hybrid DFT (HSE06) predicts that interstitial Fe in β-Si3N4 (P63/m) (charge -2, spin 1, about Cs symmetry, nucleus: Si with 4 N at 1.79 to 1.89 Å and 1 Fe at 2.29 Å, 2.29 Å from the atom with the most spin, mean of 2 alike) (remark: the isotropic part lacks core polarization) has an A_iso(²⁹Si) of 67.4 MHz and an A_dip(²⁹Si) (A∥ = A_iso + 2A_dip) of 2.59 MHz.